## wurtzite aluminum nitride [P6<sub>3</sub>mc], Pt on the Al site (PtAl), charge +1, spin 1, about C3v symmetry, nucleus: Al with 4 N at 1.87 to 1.89 Å, 3.18 Å from the atom with the most spin, mean of 6 alike
PBEsol on HSE06 geometries results
remark: the isotropic part lacks core polarization
isotropic component of the aluminum-27 hyperfine interaction: 5.88 MHz
²⁷Al dipolar hyperfine coupling b (A<sub>∥</sub> = a<sub>iso</sub> + 2b): 0.99 MHz

## α-alumina [R-3c], C-Ga pair (CAl–GaAl), charge +3, spin 1, about C1 symmetry, nucleus: Al with 6 O at 1.83 to 2.00 Å, 3.26 Å from the atom with the most spin
HSE06 results
remark: the isotropic part lacks core polarization
isotropic component of the aluminum-27 hyperfine interaction: -14.8 MHz
²⁷Al dipolar hyperfine coupling b (A<sub>∥</sub> = a<sub>iso</sub> + 2b): 0.63 MHz